NiSn in P6$_3$/mmc, No. 194 by BEEF-vdW → density of states N(E) averaged over approximately E$_F$ ± 0.4 eV 0.548 states/eV per atom
NbAl in Pnma, No. 62 by PBEsol → density of states N(E) averaged over approximately E$_F$ ± 0.4 eV 0.578 states/eV per atom, frequency of the highest optical mode at Γ in the computed cell 347.4 cm-1
Ba$_2$Y$_2$Li$_3$Ag in I4mm, No. 107 by HSE06 → density of states N(E) averaged over approximately E$_F$ ± 0.4 eV 0.862 states/eV per atom, VRH shear modulus G 10.81 GPa, aggregate Young's modulus Y (VRH) 27.52 GPa, frequency of the highest optical mode at Γ in the computed cell 280.9 cm-1, excess enthalpy over a mechanical mixture of P4/mmm BaYAg$_2$ and P4/mmm BaYLi$_2$ -9.338 meV atom⁻¹, Voigt-Reuss-Hill Poisson ratio ν$_{VRH}$ 0.273
Zn$_4$In$_3$HgAl$_4$ in I4mm, No. 107 by optPBE-vdW (remark: doubtful) → density of states N(E) averaged over approximately E$_F$ ± 0.4 eV 0.353 states/eV per atom
BaSrMg4Ag6 in P6/mmm, +3% biaxial strain in the (10-10) plane by rVV10 → density of states N(E) averaged over approximately E$_F$ ± 0.4 eV 0.477 states/eV per atom
PdCl$_4$ in I4$_1$md, No. 109 by r2SCAN → density of states N(E) averaged over approximately E$_F$ ± 0.4 eV 0.707 states/eV per atom, frequency of the highest optical mode at Γ in the computed cell 357.0 cm-1
YZnPtGe$_2$ in F222, No. 22 by PBEsol → density of states N(E) averaged over approximately E$_F$ ± 0.4 eV 0.209 states/eV per atom, frequency of the highest optical mode at Γ in the computed cell 288.6 cm-1
rock-salt InN in Fm-3m by rev-vdW-DF2 → density of states N(E) averaged over approximately E$_F$ ± 0.4 eV 0.190 states/eV per atom
CrC$_4$ in P4/mnc, No. 128 by vdW-DF-cx → density of states N(E) averaged over approximately E$_F$ ± 0.4 eV 0.354 states/eV per atom, electron spin polarization in an energy window around E$_F$ 34.77 %, highest spin magnetic moment among all atomic sites 2.331 μ_B
Mg$_2$Ni$_4$AsP$_3$ in Amm2, No. 38 by r2SCAN → density of states N(E) averaged over approximately E$_F$ ± 0.4 eV 0.421 states/eV per atom, VRH shear modulus G 29.20 GPa, aggregate Young's modulus Y (VRH) 81.62 GPa, frequency of the highest optical mode at Γ in the computed cell 481.5 cm-1, Voigt-Reuss-Hill Poisson ratio ν$_{VRH}$ 0.398, aggregate compressional wave velocity V$_P$ 5.601 km s⁻¹
Ga$_5$AlAs$_4$N$_2$ in P3m1, No. 156 by PBEsol → density of states N(E) averaged over approximately E$_F$ ± 0.4 eV 0.096 states/eV per atom, VRH shear modulus G 35.65 GPa, aggregate Young's modulus Y (VRH) 93.57 GPa, C11 120.0 GPa, C12 69.29 GPa, C13 47.47 GPa
SrAl$_2$PtPb in Fmm2, No. 42 by r2SCAN+SOC → density of states N(E) averaged over approximately E$_F$ ± 0.4 eV 0.338 states/eV per atom
CoPd$_2$Al$_3$ in P-3m1, No. 164 by PBEsol → density of states N(E) averaged over approximately E$_F$ ± 0.4 eV 0.547 states/eV per atom, VRH shear modulus G 47.65 GPa, aggregate Young's modulus Y (VRH) 131.1 GPa, frequency of the highest optical mode at Γ in the computed cell 323.6 cm-1, excess enthalpy over a mechanical mixture of Pm-3m PdAl and Pm-3m CoAl 66.06 meV atom⁻¹, Voigt-Reuss-Hill Poisson ratio ν$_{VRH}$ 0.376
CaAg$_3$Au$_2$ in Imm2, No. 44 by TPSS → density of states N(E) averaged over approximately E$_F$ ± 0.4 eV 0.377 states/eV per atom
La$_2$YCl$_3$ in C2/m, No. 12 by LDA → density of states N(E) averaged over approximately E$_F$ ± 0.4 eV 0.872 states/eV per atom
SrPdAu4 in Amm2 by PBEsol → density of states N(E) averaged over approximately E$_F$ ± 0.4 eV 0.271 states/eV per atom